Relaxed structures from a DFT study of interstitial He at the Lomer edge dislocation in C (Fd-3m)

They can include metastable forms and reference structures, such as a clean host or a free molecule. Learned potentials proposed many of the starting structures, and made any amorphous part.

The defect in the dipole's cell (C560He, charge -1, net moment 1 μB), relaxed in r2SCAN:
561
Lattice="12.608 -12.6352 -1.2587 12.6073 12.6352 1.2585 0 0 10.0687" pbc="T T T"
C 12.617 -11.266 0
C 13.985 -10.378 0
C 11.481 -10.324 0.004
C 12.909 -7.664 0
C 15.443 -7.691 0.001
C 7.975 -7.568 -0.001
C 10.437 -7.629 0
C 11.685 -6.756 0
C 14.186 -6.772 0.001
C 16.743 -6.788 0.002
C 6.722 -6.735 -0.001
C 9.222 -6.74 0
C 5.481 -4.231 -0.001
C 7.961 -4.231 -0.001
C 10.394 -4.132 0
C 12.857 -4.071 0.001
C 15.393 -4.04 0.005
C 17.981 -4.008 0.025
C 20.62 -3.956 -0.01
C 6.721 -3.433 -0.001
C 4.311 -3.304 -0.001
C 9.132 -3.304 -0.001
C 11.551 -3.19 0
C 14.049 -3.151 0.001
C 16.616 -3.102 0.007
C 22.014 -3.066 -0.01
C 19.246 -3.028 0.003
C 5.924 -0.847 -0.001
C 7.521 -0.847 -0.001
C 0.994 -0.467 0
C 3.5 -0.544 -0.001
C 9.947 -0.544 0
C 12.458 -0.472 0
C 14.989 -0.427 0
C 23.686 -0.408 0.001
C 17.593 -0.327 -0.001
C 21.119 -0.286 -0.017
C 19.297 -2.082 1.248
C 20.906 -1.176 1.238
C 12.473 -12.155 1.258
C 14.068 -9.483 1.258
C 11.567 -9.435 1.259
C 12.869 -8.559 1.259
C 15.41 -8.603 1.259
C 10.402 -8.498 1.258
C 6.721 -5.9 1.258
C 9.221 -5.893 1.258
C 11.683 -5.874 1.258
C 14.183 -5.865 1.26
C 16.739 -5.866 1.267
C 19.32 -5.849 1.26
C 5.469 -5.067 1.258
C 7.974 -5.066 1.258
C 10.432 -5.002 1.258
C 12.902 -4.967 1.259
C 15.433 -4.952 1.262
C 18.008 -4.927 1.268
C 6.722 -2.624 1.258
C 4.378 -2.438 1.258
C 9.066 -2.437 1.258
C 11.463 -2.297 1.258
C 13.97 -2.254 1.259
C 16.565 -2.19 1.261
C 22.08 -2.176 1.252
C 5.637 -1.674 1.258
C 7.807 -1.674 1.258
C 3.318 -1.432 1.258
C 10.127 -1.432 1.258
C 12.599 -1.359 1.259
C 15.131 -1.311 1.259
C 23.533 -1.298 1.256
C 17.765 -1.197 1.259
C 5.17 1.19 1.258
C 8.275 1.191 1.258
C 2.538 1.313 1.258
C 10.909 1.312 1.258
C 13.444 1.362 1.258
C 15.92 1.431 1.257
C 22.763 1.454 1.261
C 18.25 1.664 1.251
C 20.425 1.673 1.252
C 6.722 2.076 1.258
C 3.977 2.185 1.258
C 9.467 2.188 1.258
C 12.07 2.257 1.258
C 14.582 2.298 1.258
C 16.987 2.431 1.255
C 21.685 2.443 1.258
C 19.334 2.619 1.254
C 5.423 4.904 1.259
C 8.013 4.909 1.258
C 10.603 4.952 1.258
C 13.142 4.97 1.258
C 15.616 5.002 1.258
C 18.076 5.065 1.258
C 6.716 5.848 1.259
C 9.295 5.86 1.258
C 11.86 5.868 1.257
C 14.365 5.877 1.258
C 16.829 5.893 1.258
C 15.655 8.503 1.258
C 10.637 8.613 1.256
C 13.188 8.568 1.258
C 14.498 9.447 1.258
C 11.996 9.494 1.257
C 12.613 -11.269 2.516
C 13.983 -10.378 2.516
C 11.477 -10.329 2.515
C 12.909 -7.664 2.517
C 15.442 -7.692 2.519
C 7.975 -7.568 2.515
C 10.436 -7.628 2.516
C 11.685 -6.756 2.516
C 14.186 -6.772 2.518
C 16.742 -6.79 2.52
C 6.721 -6.735 2.516
C 9.222 -6.74 2.516
C 5.481 -4.231 2.516
C 7.961 -4.23 2.516
C 10.396 -4.131 2.517
C 12.86 -4.07 2.517
C 15.403 -4.036 2.519
C 18.003 -3.979 2.519
C 20.635 -3.964 2.513
C 6.721 -3.433 2.516
C 4.31 -3.304 2.516
C 9.132 -3.303 2.517
C 11.554 -3.19 2.517
C 14.056 -3.149 2.518
C 16.637 -3.093 2.519
C 22.01 -3.081 2.513
C 19.317 -2.996 2.514
C 5.923 -0.847 2.517
C 7.521 -0.847 2.517
C 0.987 -0.469 2.516
C 3.498 -0.545 2.517
C 9.947 -0.544 2.517
C 12.46 -0.472 2.517
C 14.994 -0.425 2.517
C 23.67 -0.418 2.515
C 17.604 -0.317 2.516
C 21.06 -0.31 2.508
C 5.001 0.313 2.517
C 8.443 0.313 2.517
C 2.396 0.428 2.517
C 11.05 0.428 2.517
C 13.584 0.475 2.517
C 16.1 0.544 2.517
C 22.572 0.558 2.515
C 18.534 0.841 2.514
C 20.137 0.847 2.513
C 6.721 3 2.517
C 4.042 3.089 2.517
C 9.4 3.092 2.517
C 11.985 3.152 2.516
C 14.492 3.191 2.516
C 16.919 3.3 2.515
C 21.745 3.308 2.515
C 19.331 3.429 2.514
C 5.407 3.971 2.518
C 8.032 3.975 2.517
C 10.637 4.038 2.516
C 13.184 4.073 2.516
C 15.653 4.13 2.515
C 18.09 4.228 2.515
C 20.571 4.231 2.515
C 16.828 6.741 2.516
C 9.293 6.791 2.515
C 11.86 6.777 2.516
C 14.365 6.76 2.516
C 15.617 7.633 2.516
C 8.007 7.741 2.512
C 10.604 7.697 2.514
C 13.144 7.67 2.516
C 14.588 10.34 2.516
C 12.08 10.388 2.516
C 13.454 11.279 2.516
C 12.474 -12.155 3.773
C 14.067 -9.484 3.775
C 11.567 -9.435 3.772
C 12.869 -8.559 3.773
C 15.409 -8.604 3.775
C 10.403 -8.497 3.773
C 6.721 -5.9 3.774
C 9.221 -5.893 3.774
C 11.684 -5.874 3.775
C 14.185 -5.864 3.776
C 16.744 -5.859 3.776
C 19.325 -5.846 3.776
C 5.468 -5.067 3.775
C 7.974 -5.066 3.775
C 10.433 -5.002 3.775
C 12.903 -4.967 3.775
C 15.437 -4.949 3.776
C 18.023 -4.91 3.776
C 6.722 -2.624 3.775
C 4.377 -2.438 3.775
C 9.066 -2.437 3.775
C 11.464 -2.296 3.775
C 13.972 -2.254 3.776
C 16.573 -2.187 3.776
C 22.08 -2.18 3.773
C 19.316 -2.079 3.776
C 5.637 -1.674 3.775
C 7.807 -1.674 3.775
C 3.316 -1.433 3.775
C 10.128 -1.432 3.775
C 12.6 -1.359 3.775
C 15.133 -1.31 3.776
C 23.527 -1.302 3.774
C 17.768 -1.192 3.775
C 20.897 -1.181 3.773
C 5.169 1.19 3.775
C 8.275 1.191 3.775
C 2.537 1.312 3.775
C 10.909 1.312 3.775
C 13.444 1.362 3.775
C 15.919 1.433 3.775
C 22.749 1.443 3.773
C 18.247 1.669 3.775
C 20.421 1.674 3.774
C 6.722 2.076 3.776
C 3.976 2.185 3.775
C 9.467 2.188 3.775
C 12.07 2.257 3.775
C 14.582 2.299 3.775
C 16.985 2.434 3.774
C 21.681 2.442 3.773
C 19.332 2.622 3.774
C 5.423 4.904 3.777
C 8.014 4.908 3.776
C 10.603 4.951 3.775
C 13.142 4.97 3.775
C 15.616 5.002 3.774
C 18.076 5.065 3.774
C 6.718 5.848 3.776
C 9.295 5.86 3.774
C 11.86 5.868 3.774
C 14.365 5.876 3.774
C 16.829 5.893 3.774
C 15.653 8.503 3.775
C 10.638 8.608 3.773
C 13.186 8.567 3.775
C 14.495 9.446 3.775
C 11.99 9.491 3.774
C 12.617 -11.266 5.032
C 13.984 -10.378 5.033
C 11.482 -10.324 5.027
C 12.909 -7.664 5.033
C 15.442 -7.691 5.033
C 7.975 -7.567 5.032
C 10.437 -7.628 5.032
C 11.685 -6.756 5.033
C 14.186 -6.772 5.033
C 16.744 -6.788 5.033
C 6.722 -6.735 5.033
C 9.223 -6.739 5.033
C 5.481 -4.231 5.033
C 7.961 -4.231 5.033
C 10.396 -4.131 5.033
C 12.86 -4.07 5.034
C 15.402 -4.037 5.033
C 18.002 -3.983 5.032
C 20.636 -3.968 5.036
C 6.721 -3.433 5.033
C 4.31 -3.304 5.033
C 9.132 -3.304 5.033
C 11.553 -3.19 5.034
C 14.056 -3.149 5.034
C 16.636 -3.093 5.033
C 22.014 -3.081 5.034
C 19.317 -3.01 5.033
C 5.923 -0.847 5.034
C 7.521 -0.847 5.034
C 0.988 -0.469 5.033
C 3.498 -0.545 5.033
C 9.947 -0.544 5.034
C 12.46 -0.472 5.034
C 14.992 -0.424 5.034
C 23.673 -0.416 5.032
C 17.597 -0.314 5.033
C 21.073 -0.304 5.033
C 5.001 0.312 5.034
C 8.443 0.313 5.034
C 2.396 0.427 5.033
C 11.05 0.427 5.034
C 13.584 0.475 5.034
C 16.098 0.546 5.032
C 22.575 0.561 5.029
C 18.533 0.842 5.037
C 20.14 0.849 5.036
C 6.721 3 5.034
C 4.042 3.089 5.034
C 9.4 3.092 5.034
C 11.985 3.152 5.034
C 14.492 3.191 5.033
C 16.917 3.303 5.033
C 21.747 3.311 5.031
C 19.331 3.433 5.032
C 5.408 3.971 5.034
C 8.033 3.975 5.034
C 10.637 4.038 5.034
C 13.184 4.073 5.034
C 15.653 4.132 5.033
C 18.089 4.23 5.032
C 20.572 4.233 5.032
C 16.828 6.741 5.033
C 9.295 6.788 5.033
C 11.86 6.776 5.033
C 14.365 6.76 5.033
C 15.617 7.633 5.033
C 8.013 7.736 5.034
C 10.605 7.695 5.033
C 13.144 7.67 5.033
C 14.586 10.339 5.033
C 12.077 10.386 5.033
C 13.452 11.278 5.033
C 12.48 -12.154 6.291
C 14.068 -9.483 6.292
C 11.567 -9.435 6.291
C 12.869 -8.56 6.292
C 15.411 -8.602 6.292
C 10.404 -8.496 6.291
C 6.721 -5.9 6.292
C 9.221 -5.893 6.292
C 11.683 -5.874 6.292
C 14.184 -5.865 6.291
C 16.741 -5.864 6.288
C 19.321 -5.848 6.294
C 5.469 -5.067 6.292
C 7.974 -5.066 6.292
C 10.432 -5.002 6.292
C 12.902 -4.967 6.292
C 15.434 -4.951 6.291
C 18.011 -4.923 6.289
C 6.722 -2.624 6.292
C 4.378 -2.438 6.292
C 9.066 -2.437 6.292
C 11.462 -2.297 6.292
C 13.968 -2.254 6.292
C 16.559 -2.188 6.291
C 22.094 -2.173 6.293
C 19.291 -2.112 6.283
C 5.637 -1.675 6.292
C 7.807 -1.674 6.292
C 3.318 -1.432 6.292
C 10.127 -1.432 6.292
C 12.598 -1.359 6.292
C 15.128 -1.311 6.292
C 23.54 -1.298 6.291
C 17.745 -1.195 6.285
C 20.944 -1.166 6.293
C 5.17 1.19 6.292
C 8.275 1.191 6.293
C 2.539 1.313 6.292
C 10.909 1.312 6.293
C 13.443 1.362 6.292
C 15.919 1.433 6.292
C 22.764 1.456 6.285
C 18.247 1.676 6.294
C 20.428 1.686 6.292
C 6.722 2.076 6.293
C 3.977 2.185 6.292
C 9.467 2.188 6.293
C 12.07 2.257 6.292
C 14.582 2.298 6.292
C 16.984 2.437 6.291
C 21.688 2.45 6.287
C 19.334 2.627 6.291
C 5.423 4.904 6.293
C 8.014 4.909 6.293
C 10.603 4.952 6.293
C 13.142 4.97 6.292
C 15.616 5.002 6.292
C 18.076 5.066 6.291
C 6.718 5.849 6.293
C 9.295 5.86 6.294
C 11.86 5.868 6.293
C 14.365 5.877 6.292
C 16.828 5.893 6.291
C 15.654 8.503 6.292
C 10.639 8.607 6.292
C 13.187 8.567 6.292
C 14.496 9.446 6.292
C 11.991 9.491 6.292
C 15.394 -4.039 7.549
C 17.986 -4 7.539
C 16.618 -3.098 7.549
C 23.692 -0.407 7.547
C 22.597 0.581 7.534
C 21.749 3.312 7.549
C 20.573 4.234 7.55
C 12.084 10.388 7.55
C 13.456 11.279 7.55
C 12.618 -11.266 7.551
C 13.985 -10.377 7.551
C 11.481 -10.325 7.551
C 12.909 -7.664 7.551
C 15.443 -7.69 7.551
C 7.976 -7.567 7.551
C 10.437 -7.628 7.551
C 11.685 -6.756 7.551
C 14.186 -6.771 7.551
C 16.744 -6.788 7.551
C 6.722 -6.735 7.551
C 9.223 -6.739 7.551
C 5.481 -4.231 7.55
C 7.961 -4.231 7.551
C 10.394 -4.132 7.551
C 12.857 -4.071 7.55
C 20.621 -3.954 7.566
C 6.722 -3.433 7.551
C 4.312 -3.304 7.551
C 9.132 -3.304 7.551
C 11.551 -3.19 7.551
C 14.049 -3.15 7.551
C 22.017 -3.064 7.558
C 19.253 -3.023 7.57
He 19.38 -0.887 7.635
C 5.924 -0.847 7.551
C 7.521 -0.847 7.551
C 0.995 -0.467 7.55
C 3.501 -0.544 7.551
C 9.946 -0.544 7.551
C 12.457 -0.472 7.551
C 14.986 -0.426 7.552
C 17.571 -0.31 7.554
C 21.157 -0.26 7.559
C 5.002 0.313 7.551
C 8.443 0.313 7.551
C 2.399 0.428 7.55
C 11.049 0.427 7.551
C 13.583 0.474 7.551
C 16.098 0.54 7.553
C 18.521 0.861 7.553
C 20.173 0.878 7.551
C 6.721 3 7.551
C 4.042 3.09 7.551
C 9.4 3.092 7.551
C 11.985 3.152 7.551
C 14.492 3.191 7.551
C 16.918 3.302 7.551
C 19.331 3.435 7.55
C 5.407 3.971 7.551
C 8.033 3.975 7.552
C 10.637 4.038 7.551
C 13.184 4.073 7.551
C 15.653 4.132 7.551
C 18.089 4.231 7.55
C 16.828 6.741 7.55
C 9.293 6.791 7.554
C 11.86 6.777 7.551
C 14.365 6.76 7.55
C 15.617 7.633 7.55
C 8.008 7.742 7.558
C 10.604 7.697 7.553
C 13.145 7.67 7.551
C 14.589 10.34 7.55
C 12.479 -12.154 8.81
C 14.068 -9.483 8.81
C 11.567 -9.435 8.81
C 12.87 -8.559 8.81
C 15.411 -8.602 8.81
C 10.404 -8.497 8.81
C 6.721 -5.9 8.809
C 9.221 -5.893 8.809
C 11.683 -5.874 8.81
C 14.183 -5.864 8.81
C 16.742 -5.862 8.811
C 19.319 -5.848 8.811
C 5.469 -5.067 8.809
C 7.974 -5.066 8.809
C 10.432 -5.002 8.81
C 12.901 -4.967 8.81
C 15.433 -4.95 8.811
C 18.013 -4.921 8.813
C 6.722 -2.624 8.809
C 4.38 -2.438 8.809
C 9.065 -2.437 8.809
C 11.459 -2.297 8.81
C 13.957 -2.254 8.81
C 16.522 -2.192 8.814
C 19.049 -2.204 8.847
C 22.141 -2.139 8.808
C 5.638 -1.675 8.809
C 7.807 -1.674 8.809
C 3.321 -1.432 8.809
C 10.126 -1.433 8.81
C 12.594 -1.361 8.81
C 15.114 -1.317 8.811
C 23.568 -1.302 8.808
C 17.719 -1.247 8.823
C 21.115 -1.076 8.808
C 5.17 1.19 8.81
C 8.275 1.191 8.81
C 2.539 1.313 8.809
C 10.909 1.312 8.81
C 13.444 1.362 8.81
C 15.92 1.431 8.811
C 22.762 1.455 8.81
C 18.249 1.673 8.809
C 20.429 1.689 8.808
C 6.722 2.076 8.81
C 3.977 2.185 8.81
C 9.467 2.188 8.81
C 12.07 2.257 8.81
C 14.583 2.297 8.81
C 16.985 2.435 8.811
C 21.689 2.45 8.811
C 19.334 2.628 8.81
C 5.423 4.904 8.81
C 8.013 4.909 8.81
C 10.603 4.952 8.81
C 13.142 4.97 8.81
C 15.616 5.002 8.809
C 18.076 5.066 8.809
C 6.716 5.848 8.811
C 9.295 5.861 8.811
C 11.86 5.868 8.81
C 14.365 5.877 8.809
C 16.829 5.893 8.809
C 15.655 8.503 8.809
C 10.638 8.613 8.81
C 13.189 8.568 8.809
C 14.499 9.447 8.809
C 11.998 9.495 8.81
C 5.002 0.313 10.068
C 8.443 0.313 10.068
C 2.399 0.428 10.068
C 11.049 0.427 10.068
C 13.583 0.474 10.069
C 16.1 0.54 10.069
C 22.594 0.579 10.084
C 18.539 0.828 10.058
C 20.153 0.846 10.058
C 6.721 3 10.068
C 4.042 3.09 10.068
C 9.4 3.092 10.068
C 11.985 3.152 10.068
C 14.492 3.191 10.068
C 16.918 3.301 10.068
C 21.749 3.311 10.069
C 19.331 3.433 10.068
C 5.407 3.971 10.069
C 8.032 3.975 10.069
C 10.637 4.038 10.068
C 13.184 4.073 10.068
C 15.653 4.131 10.068
C 18.089 4.23 10.068
C 20.572 4.233 10.068
C 16.828 6.741 10.068
C 9.293 6.791 10.069
C 11.86 6.778 10.068
C 14.365 6.761 10.068
C 15.617 7.633 10.068
C 8.007 7.741 10.07
C 10.604 7.698 10.068
C 13.144 7.671 10.068
C 14.596 10.341 10.068
C 12.105 10.394 10.068
C 13.466 11.279 10.068
